Computed values

Crystal	Symmetry	Case	Method	Remark	Result
AgZn2GaS4	I-42m	at T = 600 K	r2SCAN	-	percentage ratio of third-order to harmonic forces under classical thermal sampling 29; percentage of the inverse lifetime of heat-carrying phonons due to four-phonon collisions 36; tunnelling contribution as a percentage of thermal conductivity 9
YNi2SbO6	R3	-	r²SCAN+U	-	constant-volume specific heat capacity at 298 K 0.452 J/g·K
Na3AlH6	P21/c	electrons	r²SCAN + spin-orbit coupling	-	Seebeck coefficient (1e+18 cm⁻³ doping, 600 K) -479 μV K⁻¹; Seebeck coefficient (1e+19 cm⁻³ doping, 600 K) -284 μV K⁻¹; Seebeck coefficient (1e+20 cm⁻³ doping, 600 K) -116 μV K⁻¹
AgCuPtO4	C2/m	-	r2SCAN	-	one-dimensional rms displacement of Ag atoms at 298 K 0.095 angstrom; one-dimensional rms displacement of Cu atoms at 298 K 0.075 angstrom; one-dimensional rms displacement of Pt atoms at 298 K 0.065 angstrom; one-dimensional rms displacement of O atoms at 298 K 0.085 angstrom
NiMnF6	R-3	F 1s core level	r²SCAN+U	-	core-level binding energy referenced to the VBM 681.79 eV
SrAgP	P63/mmc	electrons	r²SCAN + spin-orbit coupling	The undoped crystal's own electrons and holes change the coefficient by 10 μV/K or more up to 10¹⁸ per cm³ at 600 K and up to 10¹⁹ at 900 K, and the second set's often at heavier doping and lower temperature too. Those values, of which some even have their sign reversed, hang on the gap, and on giving electrons and holes the same relaxation time. r2SCAN usually makes a gap too narrow. HSE06 gives these bands a gap of 0.89 eV	Seebeck coefficient (1e+18 cm⁻³ doping, 900 K) 118 μV K⁻¹; Seebeck coefficient (1e+19 cm⁻³ doping, 900 K) -341 μV K⁻¹; Seebeck coefficient (1e+20 cm⁻³ doping, 900 K) -391 μV K⁻¹; Seebeck coefficient (1e+21 cm⁻³ doping, 900 K) -205 μV K⁻¹
CuCo4GaS8	F-43m	-	r2SCAN	without LO-TO splitting	highest optical phonon frequency at Γ 417 cm^-1
Ca2Pt3O8	R-3m	-	r2SCAN	-	highest LO frequency of the IR-active modes 661 cm^-1
Sr5Bi3F	I4/mcm	electrons	r²SCAN + spin-orbit coupling	The undoped crystal's own electrons and holes change the coefficient by 10 μV/K or more up to 10¹⁸ per cm³ at 300 K, up to 10¹⁹ at 600 K and up to 10²⁰ at 900 K, and the second set's often at heavier doping and lower temperature too. Those values, of which some even have their sign reversed, hang on the gap, and on giving electrons and holes the same relaxation time. r2SCAN usually makes a gap too narrow. HSE06 gives these bands a gap of 0.01 eV	Seebeck coefficient (1e+18 cm⁻³ doping, 900 K) 14 μV K⁻¹; Seebeck coefficient (1e+19 cm⁻³ doping, 900 K) -77 μV K⁻¹; Seebeck coefficient (1e+20 cm⁻³ doping, 900 K) -192 μV K⁻¹; Seebeck coefficient (1e+21 cm⁻³ doping, 900 K) -78 μV K⁻¹
Mn(OH)Cl	Pnma	-	r²SCAN+U+rVV10	-	formation enthalpy -1.58 eV atom⁻¹
CuTa2F12	P-1	-	r²SCAN+rVV10	-	shortest Ta–F distance 1.84 angstrom; shortest Cu–F distance 1.91 angstrom
pyrite-type NiAs2	Pa-3	electrons	HSE06 + spin-orbit coupling	-	Seebeck coefficient (1e+18 cm⁻³ doping, 300 K) 32 μV K⁻¹; Seebeck coefficient (1e+19 cm⁻³ doping, 300 K) 32 μV K⁻¹; Seebeck coefficient (1e+20 cm⁻³ doping, 300 K) 32 μV K⁻¹; Seebeck coefficient (1e+21 cm⁻³ doping, 300 K) 8 μV K⁻¹